{"formula": "hexagonal Mo1 Nb1 S4", "sg": "P6̄m2, #187", "case": "uniaxial strain ε = +1% along [11̄00]", "xc": "LDA", "D(E) averaged from about 0.2 eV below to about 0.2 eV above EF [states/eV per atom]": 0.427}
{"formula": "tetragonal Fe1 O6 Pb2 Sb1", "sg": "P4/mmm, #123", "case": "at 4 gigapascals", "xc": "optB88-vdW", "D(E) averaged from about 0.2 eV below to about 0.2 eV above EF [states/eV per atom]": 0.282, "spin polarization P close to the Fermi level [%]": -66.51, "largest atomic spin magnetic moment [Bohr magnetons]": 3.606}
{"formula": "orthorhombic NiGe", "sg": "Pnma", "case": "+3.38% shear strain between [001] and [010]", "xc": "PBEsol+SOC", "remark": "doubtful: the k-mesh, or the interpolation on it, may be too coarse", "D(E) averaged from about 0.2 eV below to about 0.2 eV above EF [states/eV per atom]": 0.317}
{"formula": "trigonal Co1 Fe1 Ni1", "sg": "P3m1, #156", "case": "shear strain of +3.6% between the [0001] and [11̄00] directions", "xc": "GGA-PBE", "D(E) averaged from about 0.2 eV below to about 0.2 eV above EF [states/eV per atom]": 1.216, "mean magnitude of the group velocity on the Fermi surface [10⁵ m/s]": 2.449, "spin polarization P close to the Fermi level [%]": -72.55, "largest atomic spin magnetic moment [Bohr magnetons]": 2.503, "energy difference ΔE with respect to the unstrained lattice [meV atom⁻¹]": 0.957, "τ [GPa]": 0.676}